DFT results

ωB97M-V/C-PCM//B3LYP-D4 gives the aqueous cleavage of the Ti-O bond of Ti(OH)2F-OTi(OH)3 (a cluster model of TiO2) by H3PO4 (3 further explicit waters, etchant at 1 mol/L, an alternative to the lowest path found, a path on which the metal first binds the new group) (remark: this method missed its lab check; rough, as a constrained structure stands in for a saddle; the metal has fewer neighbors than in many solids, so may react far more easily than its film; the metal may hold too few waters; ωB97M-V's barriers on metals are below measured ones; forms with a further bridge, which can be much lower, were left out) a Gibbs free energy barrier at 25 °C (largest rise from the reactants or any preceding minimum) of 61.5 kJ/mol.
r2SCAN-D4/SMD//B3LYP-D4 predicts that the cleavage of the Sn–O bond in the tin-oxo resist model cluster Sn(CH$_3$)(OH)$_2$-OSn(OH)$_2$CH$_3$ by aqueous HCl (3 additional explicit water molecules, 1 M preassociated etchant, incoming ligand binds to the metal first) (remark: this method missed its lab check; the metal has fewer neighbors than in many solids, so may react far more easily than its film; the metal may hold too few waters; ωB97M-V's barriers on metals are below measured ones; forms with a further bridge, which can be much lower, were left out) has a Gibbs free energy barrier at 25 °C (largest rise from the reactants or any preceding minimum) of 26.1 kJ/mol and a per-bond log10 TST rate (rate in s⁻¹) for 1 M preassociated etchant at T = 25 °C of 8.2.